| Compound | Symmetry | System | Functional | Remark | Result | measured |
|---|---|---|---|---|---|---|
| Ag6InSn | P4/mmm | neutral In vacancy, 32-atom cell | DFT-PBE | - | average outward displacement of the defect's nearest neighbors -0.045 angstrom; maximum host-atom displacement 0.139 angstrom | - |
| SnGeSi | Ima2, #46 | (100) slab, 8.2-Å-thick slab passivated with hydrogen | DFT (r2SCAN) | - | calculated Eg (direct) 1.142 eV | - |
| ordered Ga0.75Al0.25N | P3m1, #156 | Al-site Ge, 1 in every 4 substituted | DFT-PBE | doubtful: it includes the strain energy of another functional's geometry | substitutional energy 4.21 eV | - |
| β-Ga2O3 | - | (100) slab, thickness t = 17.9 Å | HSE06@PBE | - | calculated energy band gap 3.98 eV | bulk Ga2O3 (β, C2/m): optical gap = 4.7 eV (single crystal, (100) face, UV transmission) |
| ordered W0.25Mo0.75S2 | P1, #1 | Mo-site Ta (site 2 of 3), 1 in every 12 substituted | r²SCAN+D3(BJ)-ATM | - | calculated widest gap in the density of states around EF 0.647 eV; calculated HOMO-LUMO gap 0.000 eV | - |
| HfZr2Ti3N6 | C2/m | (100) surface, 9.3 Å film | DFT-PBEsol | - | electronic density of states near the Fermi level (within about 0.2 eV) 0.420 states/eV per atom | - |
| HfRh3 | Pm-3m, #221 | (111) slab, thickness t = 4.5 Å | DFT (r2SCAN) | - | work function Φ 4.52 eV | - |
| rocksalt PbSe | Fm-3m, #225 | Se-site P, 1 in every 16 substituted | PET-MAD-S 1.6 (machine-learned potential) | - | substitutional energy 1.48 eV | - |
| TiCu | - | slab model of the (001) surface, around 12 angstroms thick, outermost titanium swapped out for zirconium | DFT-PBEsol | - | total magnetic moment per atom 0.00 μ_B/atom | - |
| ordered PbS0.2Se0.8 | Immm, #71 | Se-site P (site 1 of 2), 12.5% P substitution | DFT (r2SCAN) | - | unit-cell edge length a 4.293 angstrom; b-axis length 6.095 angstrom; unit cell dimension c 21.65 angstrom; avg. dopant–NN distance (6 neighbors) 2.932 angstrom; ΔV_atom/V_atom -2.090 % | - |
| HfSSe | P3m1, #156 | isolated sheet, 2 monolayers | PET-MAD-S 1.6+D3(BJ) (machine-learned potential) | - | cleavage energy Ecl 0.35 J m⁻² | - |
| LaB12 | Fm-3m | (001) surface, 11.4 Å film | PET-MAD-S 1.6 (machine-learned potential) | - | surface energy σ 3.00 J m⁻² | - |
| MoS3 | Imma, #74 | neutral Mo vacancy defect, Mo-rich environment, 32 atoms per supercell | PET-MAD-S 1.6 (machine-learned potential) | - | E_f 2.81 eV | - |
| ordered Ge2PBr0.5Cl0.5 | - | isolated sheet | DFT-PBEsol | - | unit-cell edge length a 3.697 angstrom; b-axis length 4.443 angstrom; height difference Δz between the highest and lowest atoms 8.317 angstrom | - |
| ordered Mg0.25Zn0.75O | P3m1, #156 | (11-20) slab, thickness t = 6.6 Å | PBE+D3 | - | IP 6.00 eV | - |
| Ge2Si | Cm, #8 | neutral Si on the Ge site (next to 4 Ge), Ge-rich environment, 30 atoms per supercell | DFT (r2SCAN) | doubtful: it includes the strain energy of another functional's geometry | E_f 0.03 eV | - |